First-principles data

Task: estimate the r2SCAN+U shifted to the HSE06 gap result for Sr2FeRuO6 (space group C2/m).
Answer: calculated offset of the absorption onset above the band gap 0.12 eV, direct absorption onset at α = 10 μm⁻¹ 2.92 eV, direct optical absorption coefficient α at λ = 589 nm 0.00 per μm and theoretical maximum power conversion efficiency of a 0.5 μm thick solar cell from direct absorption 11.2 %

Q: What does r²SCAN give for CsCl-type CoSi (space group Pm-3m)?
A: The Fermi-level DOS projected onto Co 3d orbitals (per eV per Co atom) is 0.43 and the Fermi-level DOS projected onto Si 3p orbitals (per eV per Si atom) is 0.069.